Simulation summary

At the r2SCAN level, AlCr₄Mo (F4̄3m, cubic) shows a DOS within ~0.2 eV of EF of 0.547 states/eV per atom.
At the PBEsol level, NiSi (Pmmn, orthorhombic) shows a DOS within ~0.2 eV of EF of 0.277 states/eV per atom and an average Fermi velocity of 5.871 10⁵ m/s.
At the HSE06 level, AgCuIn₄ (C2/m, monoclinic) shows a DOS within ~0.2 eV of EF of 0.292 states/eV per atom.
At the rev-vdW-DF2 level, Ga₂Ni₂ScSr (P3̄m1, trigonal) (on the lattice of SrScPt2Ga2) (remark: doubtful: a control may not isolate what it is meant to, or may not be quite as described) shows a DOS within ~0.2 eV of EF of 0.750 states/eV per atom.